Calculated properties

compound; system; method; remark; O-N bond length [Å]; highest harmonic wavenumber of the defect's atoms, with the host held [cm-1]; Bader charge of that O [e]; Bader charge of that N [e]
a-InGaZnO (In:Ga:Zn = 5:1:6) with one O atom replaced by N; charge +1, as N bonded to an O, with O bonded to In at 2.16 Å, Zn at 2.20 Å, and N bonded to Ga at 1.94 Å, In at 2.21 Å, In at 2.32 Å; DFT-r2SCAN; a learned potential made the glass; 1.475; 819; -0.88; -0.83
N occupying the oxygen site in a-InGaZnO4; charge +1, as N bonded to an O, with O bonded to Ga at 1.96 Å, In at 2.17 Å, Zn at 2.38 Å, and N bonded to Zn at 1.95 Å, In at 2.11 Å, In at 2.29 Å; DFT-r2SCAN; "a learned potential made the glass; the holes would rather be in the valence band"; 1.546; 745; -0.93; -0.84
N on O's site in amorphous In-Ga oxide (In:Ga = 1:1); charge +1, as N bonded to an O, with O bonded to Ga at 1.87 Å, In at 2.46 Å, and N bonded to In at 2.04 Å, In at 2.14 Å, In at 2.20 Å; DFT-r2SCAN; a learned potential made the glass; 1.505; 840; -0.89; -0.87
N-doped amorphous In-Ga-O (one N_O, In:Ga = 3:1); charge +1, as N bonded to an O, with O bonded to Ga at 1.93 Å, In at 2.19 Å, and N bonded to Ga at 1.92 Å, In at 2.24 Å, In at 2.40 Å; DFT-r2SCAN; a learned potential made the glass; 1.516; 790; -0.91; -0.89
N-doped amorphous Ga-Zn-O (one N_O, Ga:Zn = 5:1); charge +1, as N bonded to an O, with O bonded to Ga at 1.95 Å, Zn at 2.14 Å, and N bonded to Ga at 1.90 Å, Ga at 1.91 Å, Ga at 2.06 Å; DFT-r2SCAN; a learned potential made the glass; 1.510; 787; -0.85; -0.95
a-InGaZnO (In:Ga:Zn = 1:1:2) with one O atom replaced by N; charge +1, as N bonded to an O, with O bonded to Ga at 1.86 Å, Ga at 2.19 Å, and N bonded to Ga at 1.93 Å, Zn at 1.96 Å, In at 2.24 Å; DFT-r2SCAN; a learned potential made the glass; 1.536; 758; -0.91; -0.90